r2SCAN predicts that AcAl3(BO3)4 (R32) has a r²SCAN bandgap excluding SOC of 6.13 eV.
r2SCAN predicts that cubic AgNbO3 has a r²SCAN bandgap excluding SOC of 1.80 eV. Experimentally, AgNbO3 (perovskite) has a band gap of 2.8 eV.
r2SCAN gives Ti2Pd2AlSb (I-42d) a r²SCAN bandgap excluding SOC of 0.67 eV.
r2SCAN gives Ba3ScRhO6 (R-3c) a r²SCAN bandgap excluding SOC of 2.65 eV.
r2SCAN predicts that C11H17ClPd (P-1) has a r²SCAN bandgap excluding SOC of 3.18 eV.
r2SCAN predicts that CsMg4P3 (P4/mmm) has a r²SCAN bandgap excluding SOC of 1.72 eV.
r2SCAN gives C12H10Cl2N2S2 (P2_1/c) a r²SCAN bandgap excluding SOC of 2.83 eV.
r2SCAN predicts that La2SiO4Te (Pbcm) has a r²SCAN bandgap excluding SOC of 2.42 eV.
r2SCAN gives Rb2PbTeS (P2_1/m) a r²SCAN bandgap excluding SOC of 1.45 eV.
r2SCAN predicts that Pb4Sn2Ta2O13 (Imm2) has a r²SCAN bandgap excluding SOC of 1.88 eV.
r2SCAN predicts that InGeTe3 (P-31m) has a r²SCAN bandgap excluding SOC of 0.75 eV.
r2SCAN gives Ca2GaAlO5 (Ima2) a r²SCAN bandgap excluding SOC of 3.44 eV.